First-principles data

When the etch step (*O)SiF3 + H2(g) → *OH + SiHF3(g) (H2 breaking the last Si-O back bond; once the site has reacted with 2 HF) on hydroxylated (101) face of α-cristobalite (SiO2) bearing 4.9 Q³ silanols per nm² (simulation cell of 1.63 nm²) is calculated with RPBE//r2SCAN+rVV10 (remark: not checked against measurements), the adsorption energy before reaction (negative if bound) is 0.11 eV, the reaction energy (from the separated reactants to the separated products) is 0.64 eV, the reaction energy (from the separated reactants to the adsorbed products, before desorption) is 0.89 eV and the desorption energy of the gaseous product is -0.25 eV. When the reaction Si3H8(g) + H* → Si2H5* + SiH4(g) (exchange with a surface group; the molecule's Si atom gives one of its own H atoms to the leaving group, and takes the surface's) at a surface Si atom at a step's edge on H-covered Si(001)-2×1 with unrebonded SB steps (4.73 nm² cell) is calculated with HSE06-D3(BJ)//r2SCAN+rVV10 (remark: not checked against measurements), the adsorption energy before reaction (negative if bound) is -0.56 eV, the reaction energy (from the separated reactants to the separated products) is -0.39 eV, the reaction energy (from the separated reactants to the adsorbed products, before desorption) is -0.63 eV and the desorption energy of the gaseous product is 0.25 eV.